DFT results

B2 CsBr was studied in EV93, where its average electron effective mass equals 0.35 m₀.

Within HISS+SOC, Cd3Zn2Se4Te in R3m is found to have an average electron effective mass of 0.12 m₀.

Within PBEsol+D3(BJ), BAl4P4As in I-4 is found to have an average electron effective mass of 0.31 m₀.

Li4Sr4As3P in Pm (at 3 GPa) was studied in BEEF-vdW, where its average electron effective mass equals 0.52 m₀.

Within LDA, C2Cl2FNS in P212121 (+2.4% biaxial strain in the (001) plane) (remark: doubtful: the differences between the cells may be largely numerical noise or rounding) is found to have an average electron effective mass of 3.28 m₀.

Within vdW-DF-cx, C6H12 in P21/c (at 1 GPa) (remark: doubtful: the result may have an error that comes from the set-up or the analysis) is found to have an average electron effective mass of 1.46 m₀.

Within PBEsol, SrB2O4 in Cccm (on the lattice of CaB2O4) is found to have an average electron effective mass of 0.88 m₀.

Cs2CaMn2Te4 in C2/m (+2.4% biaxial strain in the (010) plane, other dimensions held) was studied in r2SCAN (remark: doubtful), where its average electron effective mass equals 3.35 m₀.

Ge6SnSi3C6 in Pm (+2% biaxial strain in the (001) plane) was studied in rSCAN, where its average electron effective mass equals 0.29 m₀.

Within PBEsol, CsAsH4 in C2 is found to have an average electron effective mass of 0.43 m₀.

RbIF6 in R-3m was studied in LDA, where its average electron effective mass equals 2.07 m₀.

Within PBEsol, cubic NaTaO3 (remark: doubtful) is found to have an average electron effective mass of 0.39 m₀.

C16H8N2 in P-1 (at 2 GPa) was studied in HSE06+D3, where its average electron effective mass equals 1.65 m₀.

SrPb4Se4S in Immm (-3% biaxial strain in the (100) plane, other dimensions held) was studied in PBEsol, where its average electron effective mass equals 0.21 m₀.

Within PBEsol, RbCdCl2Br in P4/mmm (+1% uniaxial strain along [001]) is found to have an average electron effective mass of 0.21 m₀.

C26H26S2 in P-1 (at 2 GPa) was studied in LDA, where its average electron effective mass equals 2.48 m₀.